PBEsol+D3(BJ) predicts that Xe [Im-3m, No. 229] has a calculated energy gap of 6.05 eV. Measurements on Xe (solid) find a band gap of 9.28 eV (Wannier exciton series limit, exciton absorption spectra).
DFT (PBEsol) gives InGa2 [I4/mmm, No. 139] ((001) plane strained biaxially by +3%) a calculated energy gap of 0.00 eV.
PBEsol+DMFT gives Rh3Ir [P63/mmc, No. 194] a calculated energy gap of 0.00 eV.
GW (G0W0 from PBE) gives RbCl3 [R-3m, No. 166] (in the unit cell of KCl3) a calculated energy gap of 5.73 eV.
SCAN predicts that Li2GeCl4 [I4/mmm, No. 139] has a calculated energy gap of 1.54 eV.
TASK predicts that YAgSe2 [C2/m, No. 12] (in the unit cell of YAgS2) has a calculated energy gap of 2.25 eV.
AM05 gives Cs2ReF6 [P-3m1] a calculated energy gap of 1.51 eV.
DFT (r2SCAN) gives hexagonal WN [P-6m2, No. 187] (+4.5% strain along [0001], no Poisson relaxation) a calculated energy gap of 0.00 eV.
hybrid DFT (HSE06) gives Na2H4GaO4Cl [P4/nmm, No. 129] a calculated energy gap of 6.12 eV.
TM predicts that CoFeBi2O8 [Cmmm, No. 65] (at 1.5 GPa) has a calculated energy gap of 0.00 eV.
DFT (LDA) predicts that NiIr2Si2 [P-3m1] has a calculated energy gap of 0.00 eV.
SCAN+rVV10 predicts that MgGeS2 [P4/mmm, No. 123] has a calculated energy gap of 0.00 eV.
HISS predicts that ordered In0.875Ga0.125P0.625Sb0.375 [R3m, No. 160] has a calculated energy gap of 0.22 eV.
hybrid DFT (HSE06) gives V3Cr2 [I4/mmm, No. 139] a calculated energy gap of 0.00 eV.
DFT (r2SCAN) predicts that TaCu2Al [P63/mmc, No. 194] has a calculated energy gap of 0.00 eV.
hybrid DFT (HSE06) gives Ti2TaVGe2 [Immm, No. 71] a calculated energy gap of 0.00 eV.
DSH+SOC predicts that γ-TeO2 (uniaxial strain ε = +1% along [001]) has a calculated energy gap of 5.09 eV. In the lab, unstrained TeO2 (α, P41212) shows an optical gap of 3.75 eV.
EV93 gives CO2 phase III (at 0.5 GPa) a calculated energy gap of 7.08 eV.
DFT (PBEsol) gives HfZrB [P21/m, No. 11] (P21/m atomic arrangement with 64% mixed pairs) a calculated energy gap of 0.00 eV.
DFT (PBEsol) gives Sn3Cu2AgS8 [R-3m, No. 166] a calculated energy gap of 0.00 eV.
PBEsol0 gives zinc blende Si0.5Ge0.5 (-3.6% strain along [001], no Poisson relaxation) a calculated energy gap of 1.18 eV. In the lab, Si0.5Ge0.5 (alloy, amorphous) shows an optical gap of 1.43 eV (film, hydrogenated a-Si,Ge:H, about 50 at.% Ge, magnetron sputtered, Tauc plot).
hybrid DFT (HSE06) predicts that Ag5SbO4Te [P4/nmm, No. 129] has a calculated energy gap of 0.76 eV.
HSE12s predicts that Al5NPAs3 [R3m, No. 160] has a calculated energy gap of 0.58 eV.
DFT (r2SCAN) predicts that NiPt [P2/m] (+3% uniaxial strain along [001]) has a calculated energy gap of 0.00 eV. Experimentally, unstrained Pt0.5Ni0.5 (alloy, disordered fcc, Fm-3m) has a band gap of 0 eV (a metal, no gap).